DFT results

| crystal | symmetry | system | functional | remark | lowest eigenvalue of the saddle-point elastic dipole tensor relative to the orientation-averaged ground state (positive for lattice expansion) [eV] | intermediate principal value of the saddle-point elastic dipole tensor relative to the orientation-averaged ground state (positive = expansive) [eV] | largest principal value of the saddle-point elastic dipole tensor relative to the orientationally averaged ground-state dipole tensor (positive for lattice expansion) [eV] |
|---|---|---|---|---|---|---|---|
| hexagonal La2O3 | P-3m1 | H migration by the interstitial mechanism, path: the lowest for long-range travel within one plane, charge +1 | DFT-PBEsol | a rival form or path lies close; not checked against measurements | -7.1 | -3.9 | 3.8 |
| baddeleyite-type hafnia | - | As_i migration, path: the lowest for long-range travel along one line, charge +3 | DFT-PBEsol | not checked against measurements | 1.4 | 4.8 | 9.3 |
| CuAu-I ordered InGaAs2 | P-4m2 | P migration by the vacancy mechanism, an ordered alloy, path: the lowest for long-range travel within one plane, on As's site, paired with a vacancy of As, charge +1 | hybrid DFT (HSE06) | a rival form or path lies close; not checked against measurements | 0.7 | 2.6 | 14.3 |
| HZO | Pc, monoclinic | Cr_i migration, an ordered alloy, path: the lowest for long-range travel along one line, charge +3 | hybrid DFT (HSE06) | a rival form or path lies close; the supercell may bias an open shell's anisotropy; not checked against measurements | -12.5 | -9.8 | 9.1 |
| α-aluminum oxide | R-3c, rhombohedral | Na_i migration, path: the lowest for long-range travel within one plane, charge +1 | DFT-PBEsol | not checked against measurements | 2.1 | 3.6 | 18.4 |
| beta-silicon nitride | P6_3/m, hexagonal | B_i migration, path: the lowest for long-range travel along one line, charge +1 | DFT-PBEsol | not checked against measurements | 1.3 | 4.9 | 21.5 |
| WC-type tantalum mononitride | - | diffusion of the Ge_Ta-v_Ta complex, path: the lowest for long-range travel within one plane | DFT-PBEsol | a rival form or path lies close; not checked against measurements | 3.5 | 7.4 | 12.0 |
| fcc iridium | Fm-3m, cubic | Ir vacancy diffusion, path: a nearest-neighbour hop | DFT (r2SCAN) | the same calculation in PBEsol missed its lab check | -1.8 | 6.2 | 20.7 |
| wurtzite zinc(II) oxide | - | Mg_i migration, path: the lowest for long-range travel within one plane, charge +2 | DFT (r2SCAN) | a rival form or path lies close; not checked against measurements | 0.1 | 2.2 | 3.3 |
| monoclinic ZrO2 | P21/c | Sn migration by the vacancy mechanism, path: the lowest for long-range travel along one line, on Zr's site, paired with a vacancy of Zr, charge -4 | DFT-PBEsol | a rival form or path lies close; not checked against measurements | -13.1 | 0.2 | 5.2 |
| wurtzite gallium(III) nitride | - | Co_i migration, path: the lowest for long-range travel within one plane, charge +2 | DFT (r2SCAN) | the supercell may bias an open shell's anisotropy; not checked against measurements | -0.6 | 3.9 | 11.0 |
| fcc gold | - | diffusion of the Co_Au-v_Au complex, path: the lowest for long-range travel | DFT-PBEsol | a rival form or path lies close; this method missed its lab check | 1.9 | 3.3 | 7.4 |
| rock-salt zirconium mononitride | - | diffusion of the O_N-v_N complex, path: the lowest for long-range travel | DFT (r2SCAN) | a rival form or path lies close; not checked against measurements | 3.7 | 11.2 | 21.1 |
| diamond cubic Si | Fd-3m | Al migration by the interstitial mechanism, path: the lowest for long-range travel, charge +1 | DFT (r2SCAN) | a rival form or path lies close; this method missed its lab check | -2.9 | -1.5 | 7.8 |
| fcc copper | - | He_i migration, path: the lowest for long-range travel | DFT (r2SCAN) | the same calculation in PBEsol missed its lab check | -1.9 | 0.5 | 0.5 |
| cubic diamond (carbon) | - | Ag_i migration, path: the lowest for long-range travel, charge +1 | hybrid DFT (HSE06) | the same calculation in r2SCAN missed its lab check | -28.4 | -12.6 | 36.7 |